| formula | symmetry | system | functional | remark | result |
|---|---|---|---|---|---|
| scandium trialuminide | Pm-3m, no. 221 | L1_2 ordered cubic structure, compression along [100] under uniaxial stress (other components relaxed) | DFT-r2SCAN | - | (V − V0)/V0 at 0.8% strain in compression -0.5 %; (V − V0)/V0 at 2% strain in compression -1.3 %; (V − V0)/V0 at 4% strain in compression -2.5 %; (V − V0)/V0 at 6% strain in compression -3.5 %; (V − V0)/V0 at 8% strain in compression -4.3 %; (V − V0)/V0 at 10% strain in compression -4.9 % |
| H2O2* → OOH* + H* on Mo(110) precovered with 8.9 Cl/nm² | - | slab cell with a surface area of 1.12 nm² | RPBE//rev-vdW-DF2 | only an estimate, as no saddle converged; a reactant or product has no intact minimum | transition-state energy referenced to the vapour-phase reactant 1.78 eV |
| the aqueous cleavage of the Ti-N bond of Ti(OH)3-NHTi(OH)3 (a cluster model of the oxidised surface of a nitride of Ti) by HF2⁻ | - | 3 further explicit waters, etchant at 1 mol/L, a path on which the metal first binds the new group | r2SCAN-D4/SMD//B3LYP-D4 | this method missed its lab check; the change with temperature is unreliable; the metal has fewer neighbors than in many solids, so may react far more easily than its film; the metal may hold too few waters; ωB97M-V's barriers on metals are below measured ones; forms with a further bridge, which can be much lower, were left out | lg(k/s⁻¹) per bond from Eyring theory at 80 °C and c(etchant) = 1 mol/L 11.5 |
| monoclinic ZrO2 | P21/c | Al on Zr's site next to La on Zr's site, in its lowest form at each charge | DD-r2SCAN | not checked against measurements | relaxation volume ΔV_rel of the -2 charge state, Fermi energy at the valence band edge 10.8 Å3; Ω_rel for q = -2 with EF at the conduction-band minimum 10.2 Å3; slope of defect formation energy vs. (001) biaxial tensile strain, charge state -2, Fermi level at VBM -104 meV/%; ∂E_form/∂ε for [100] uniaxial loading with free lateral relaxation, tensile strain positive, charge -2, Fermi energy at the VBM -140 meV/% |
| amorphous indium gallium zinc oxide with an atomic ratio of In:Ga:Zn = 1:1:2 | - | H atom (neighbours Ga at 1.72 Å (which has 5 O), Zn at 2.18 Å (4 O), In at 2.18 Å (5 O); nearest O at 2.41 and 2.42 Å) at interstitial H (charge -1; as H on metal; nearest metals Ga at 1.7 Å, Zn at 2.2 Å, In at 2.2 Å, Zn at 2.8 Å and In at 3.1 Å) | DFT-r2SCAN | such values missed their lab check, which had only other elements; a learned potential made the glass; usually not the lowest form at this charge | nuclear quadrupole coupling constant C_Q of ²H 0.032 MHz; quadrupolar asymmetry parameter ηQ 0.75 |
| a-Ga2O3 | - | Ga atom (bonded to 5 O; 2.76 Å from the defect) at interstitial H (charge -1; as a hydroxyl; nearest metals Ga at 2.4 Å, Ga at 2.5 Å, Ga at 2.8 Å, Ga at 3.0 Å and Ga at 3.0 Å) | DFT-r2SCAN | such values missed their lab check; a learned potential made the glass; metals trap two of the electrons; includes a lasting rearrangement of the glass | ⁷¹Ga quadrupolar coupling constant C_Q -6.8 MHz; quadrupolar asymmetry parameter ηQ 0.71 |
| (111)-oriented nickel with a clean surface | - | etch step CH3Cl(g) → CH3 (on 3 Ni) + Cl (on 3 Ni) (CH3Cl breaking its C-Cl bond), 0.83 nm² slab cell | r2SCAN+rVV10 | not checked against measurements | activation barrier relative to the adsorbed state 0.49 eV; transition state energy with respect to the separated reactants -0.10 eV; Eb,rev 2.29 eV; overall barrier (largest rise from any state to a later one) 0.49 eV |
| gallium zinc oxide (amorphous, 1 Ga per 5 Zn) | - | Zn atom (neighbours O at 1.91, 2.02 and 2.03 Å; H at 1.70 Å; nearest metal Zn at 2.79 Å; 1.7 Å from the defect) at an O vacancy holding two H (charge 0; as two H on metals; the missing O was bonded to 1 Ga and 3 Zn; nearest metals Ga at 1.8 Å, Zn at 2.0 Å, Zn at 2.7 Å, Zn at 2.8 Å and Zn at 3.1 Å) | r2SCAN ΔSCF | not checked against measurements; a learned potential made the glass | Zn 2p binding energy relative to the average for zinc in the defect-free film 0.11 eV |
| (110) CuCl | - | reaction Cu* + Cl* + 2 PMe3(g) → Cu vacancy + CuCl(PMe3)2(g) at a top Cu atom (originally bonded to 3 Cl), 1.60 nm² slab cell | HSE06-D3(BJ)//r2SCAN+rVV10 | not checked against measurements; the whole slab distorted, so it may not be the real surface | overall reaction energy per removed atom -0.24 eV |
| gaseous Y(OH)2 | - | name: dihydroxoyttrium | G0W0@ωB97X-D3(BJ)//ωB97X-D3(BJ) | not checked against measurements | ionization energy of occupied level 7, counted from the highest, degenerate levels grouped 29.1 eV; ionization energy of occupied level 8, counted from the highest, degenerate levels grouped 32.9 eV; ionization energy of occupied level 9, counted from the highest, degenerate levels grouped 33.4 eV |
| a shorted capacitor of polar (Pca21) HfO2 (111) between Ru(0001) electrodes | - | 6 cation planes thick, hcp Ru strained to fit the film, abrupt single-domain model, polarization counted from cubic fluorite, with 1/2 O removed and 1/2 N added for each outermost cation at its top interface, polarized away from the top interface, planes counted from the interface that the polarization points away from | r2SCAN+rVV10 | not checked against measurements | electronic density of states D(EF) in cation layer 1 0.083 per eV per cation; electronic density of states D(EF) in cation layer 2 0.0041 per eV per cation; electronic density of states D(EF) in cation layer 3 0.00025 per eV per cation; electronic density of states D(EF) in cation layer 4 0.00033 per eV per cation; electronic density of states D(EF) in cation layer 5 0.0058 per eV per cation; electronic density of states D(EF) in cation layer 6 0.13 per eV per cation |
| vacancy-compensated Sc-doped Pca2₁ HfO2, Sc on 6.25% of cation sites and vacancies on 1.56% of O sites | - | (111) layer under equibiaxial strain of -3%, one Hf30Sc2O63 special quasi-random cell, domain-wall-free polarization reversal through the tetragonal phase | r2SCAN+rVV10 | - | mean anion displacement between the two polarization states, relative to the cations 0.566 Å; effective anion charge averaged over the switching path -1.96 e |